Computed values

## C10H16N2O8Pd [P1], at a pressure of 0.5 GPa
GW (G0W0 from r²SCAN) results
calculated lowest direct band-gap energy E_dir: 5.499 eV

## t-zirconia, [001], [110] shear strain component = +0.75%
PBEsol results
remark: doubtful
harmonic mean of the directional hole effective masses: 1.554 m₀

## Mg5Cd3 [Cmmm]
PBEsol results
DOS within ~0.2 eV of E_F: 0.367 states/eV per atom

## IrMn3Ag2 [Pm], ε_biax = -3% in the (001) plane
CHGNet 0.3.0 (machine-learned potential) results
average volume per atom: 15 Å³/atom

## Hf4AgIn3 [I4/mmm]
r2SCAN results
unit-cell parameter a: 4.348 angstrom
lattice constant c: 17.54 angstrom
crystallographic density D_x: 11.68 g/cm^3
mean distance to the closest neighbouring atom: 3.067 angstrom
minimum first-shell coordination distance d_min of Hf: 3.064 angstrom
maximum first-shell Hf–neighbour separation r_max: 3.113 angstrom

## SrCdS2O8 [R-3]
PBEsol results
remark: without LO-TO splitting
maximum zone-center phonon frequency (no LO-TO splitting): 1122 1/cm

## BaBi2Al2O7 [R32], under uniaxial strain of -3% in the [0001] direction, other dimensions fixed
PBEsol+D3(BJ) results
calculated lowest direct band-gap energy E_dir: 3.323 eV

## MoRu2Ni [P4/mmm], in the NbRu2Ni lattice
r2SCAN results
mean distance to the closest neighbouring atom: 2.674 angstrom
average distance from the Mo site to its 12 nearest neighbors: 2.687 angstrom

## RbAsS3 [Immm]
PET-MAD-S 1.6 (machine-learned potential) results
incompressibility: 12 GPa

## V2AlC MAX phase [P63/mmc]
r2SCAN results
average volume per atom: 12 Å³/atom

## Sn2Ge2SeTe3 [Cm]
PET-MAD-S 1.6 (machine-learned potential) results
average volume per atom: 30 Å³/atom

## Pt5GaAs [P4/mmm]
PBEsol results
remark: without LO-TO splitting
maximum zone-center phonon frequency (no LO-TO splitting): 246 1/cm

## CrCu2ZnN [P4/mmm], (001)-plane biaxial strain: -4.5%, cell clamped out of plane
LDA results
DOS within ~0.2 eV of E_F: 0.497 states/eV per atom
DOS spin polarization near E_F: 19.58 %
maximum site-projected spin moment: 0.700 Bohr magnetons
magnetocrystalline anisotropy energy (MAE, easy axis positive): -0.002 meV/atom
magnetocrystalline anisotropy energy density (positive for an easy axis): -0.040 MJ/m³
orbital moment of the most magnetic element: -0.004 Bohr magnetons

## BaNiCu2 [R3m]
MACE-MPA-0 (machine-learned potential) results
incompressibility: 49 GPa

## V3Re3Sb2 [R32]
SevenNet-l3i5 (machine-learned potential) results
wavenumber of the lowest-lying optical phonon at the Brillouin zone centre (negative if imaginary): 67.77 1/cm

## C26H10N4S4 [P-1]
r²SCAN+rVV10 results
calculated lowest direct band-gap energy E_dir: 0.552 eV

## rutile molybdenum dioxide [P42/mnm], (110)-plane biaxial strain: +1.5%, cell clamped out of plane
r2SCAN results
mean distance to the closest neighbouring atom: 2.017 angstrom
minimum first-shell coordination distance d_min of Mo: 2.003 angstrom
maximum first-shell Mo–neighbour separation r_max: 2.072 angstrom

## RuIr2Co [Pmmm], 120° magnetic spiral
LDA results
DOS within ~0.4 eV of E_F: 1.183 states/eV per atom
maximum site-projected spin moment: 0.013 Bohr magnetons

## In5AlP5Sb [Pmm2], -2% [100] uniaxial strain
HSE06 results
calculated lowest direct band-gap energy E_dir: 0.922 eV

## Mn2FeAl3 [P4/mmm], ε_biax = -2% in the (001) plane
PBEsol results
unit-cell parameter a: 2.787 angstrom
lattice constant c: 9.274 angstrom
crystallographic density D_x: 5.686 g/cm^3
mean distance to the closest neighbouring atom: 2.481 angstrom
minimum first-shell coordination distance d_min of Al: 2.422 angstrom
maximum first-shell Al–neighbour separation r_max: 3.230 angstrom

## NaGaSe2 [Ibam]
LDA results
average electron effective mass: 0.33 m₀

## tetragonal ZnV2O4, ε_biax = +1% in the (001) plane
PBEsol results
strain perpendicular to the (001) plane: -1.213 %

## TiAu2 [I4/mmm]
PBEsol+DMFT results
largest persistent d-electron local moment in the paramagnet: 0.390 Bohr magnetons
largest unscreened (instantaneous) d-shell local moment: 1.683 Bohr magnetons
quasiparticle mass renormalization: 1.441

## PbSiP2 [I-42d]
rSCAN results
remark: doubtful: the gap is so narrow that the bands may be crossed or inverted
calculated bandgap: 0.1 eV